{"formula": "(110)-oriented B1 ZnO surface", "case": "6.1 Å thick layer", "expt.": "bulk ZnO (hexagonal, P63mc): band gap = 3.3 eV", "xc": "PW91", "remark": "doubtful: the gap is so narrow that the bands may be crossed or inverted", "calculated band-gap energy [eV]": 0.06}
{"formula": "(100)-oriented SnGeSi surface", "sg": "C2/m", "case": "18.7 Å film with H-terminated surfaces", "xc": "GGA-PBEsol", "ionisation energy [eV]": 4.22}
{"formula": "sphalerite (ZnS)", "case": "(110) surface plane, 7.7 Å thick layer", "xc": "r2SCAN meta-GGA", "nearest-neighbor distance averaged over all atoms [Å]": 2.272, "height difference between the highest and lowest nuclei in the film [Å]": 5.996, "shortest interatomic contact [Å]": 2.255}
{"formula": "HfTaSe4", "sg": "P2/m", "case": "two-dimensional structure, 3 layers thick", "xc": "PBE+D3(BJ)", "nearest-neighbor distance averaged over all atoms [Å]": 2.615, "out-of-plane distance between the outermost atoms [Å]": 15.48, "average interlayer distance d [Å]": 6.095}
{"formula": "CaBiS2F", "sg": "P4/nmm", "case": "sheet, 1 layer", "xc": "r2SCAN+D3(BJ)-ATM", "ionisation energy [eV]": 5.02}
{"formula": "(11-20)-oriented SnGeSeTe surface", "sg": "R3m", "case": "14.9 Å thick layer", "xc": "HSE06 hybrid DFT", "conduction band minimum below the vacuum level [eV]": 4.08}
{"formula": "(010)-oriented MgZnO2 surface", "sg": "C2/m", "case": "6.1 Å thick layer", "xc": "DFT-LDA", "ionisation energy [eV]": 5.27}
{"formula": "InGaAl2O6", "sg": "R3", "case": "Zn dopant on an Al site (Zn_Al) (site 2 of 2), site fraction 1/8", "xc": "GGA-PBE", "a [Å]": 5.106, "lattice constant c [Å]": 13.61, "average distance from the dopant site to its 6 nearest neighbors [Å]": 2.096, "change in average atomic volume [%]": 1.161}